Simulation summary

formula  symmetry  functional  remark  result
Pd3Be  Cmcm  RPBE + Boltzmann transport  the same calculation in r2SCAN missed its lab check  phonon-limited electrical resistivity along a at 373 K 5.46 μΩ-cm; electrical resistivity due to phonon scattering at 373 K, current along b 8.17 μΩ-cm; ρph along the c axis at 373 K 11.4 μΩ-cm; ρph,avg at 373 K (average over directions) 7.62 μΩ-cm
Ni3Sn4  C2/m  r2SCAN + Boltzmann transport  this method missed its lab check  intrinsic (phonon) resistivity ρxx along a at 373 K 26.1 μΩ-cm; ρyy at 373 K (phonon-limited, along b) 11.9 μΩ-cm; zz component of the phonon-limited resistivity tensor at 373 K 21.7 μΩ-cm; phonon-limited resistivity at 373 K, xz component 8.06 μΩ-cm; ρph,avg at 373 K (average over directions) 16.7 μΩ-cm